Calculated properties

ordered CoSi0.25Ge0.75 (R3, no. 146), +1% (0001) biaxial strain; PET-OMat-S (machine-learned potential); strain energy per atom 2.351 meV per atom; ⟨σ∥⟩ (tension positive) 3.090 GPa
Si2GeO6 (C222, no. 21), +2% (001) biaxial strain; PET-OMAD-S+D3(BJ) (machine-learned potential); strain energy per atom 3.927 meV per atom; ⟨σ∥⟩ (tension positive) 2.163 GPa
Ti2MoPtSi4 (Pm, no. 6), +2% (001) biaxial strain; DFT (PBEsol); strain energy per atom 1.026 meV per atom; ⟨σ∥⟩ (tension positive) 0.521 GPa
Cd5HgSe3Te3 (Cm, no. 8), uniaxial [100] strain of +1%, laterally clamped; r2SCAN meta-GGA; strain energy per atom 0.501 meV per atom; uniaxial stress (+ tensile, − compressive) 0.667 GPa
Ge3Si5 (P3m1), +1.12% shear strain between [1-100] and [0001]; GFN1-xTB (tight binding); strain energy per atom 0.272 meV per atom; shear stress 0.341 GPa
Zn3SSeTe (P3m1, no. 156), +3% (11-20) biaxial strain; SevenNet-l3i5 (machine-learned potential); strain energy per atom 11.59 meV per atom; ⟨σ∥⟩ (tension positive) 2.550 GPa
niobium diantimonide (NbSb2) (C2/m, no. 12), +0.8% (010) biaxial strain; DFT (PBEsol); strain energy per atom 1.887 meV per atom; ⟨σ∥⟩ (tension positive) 1.756 GPa
tetragonal potassium metaniobate, +2.4% uniaxial deformation along [100]; DFT (PBEsol); strain energy per atom 7.200 meV per atom; uniaxial stress (+ tensile, − compressive) 7.639 GPa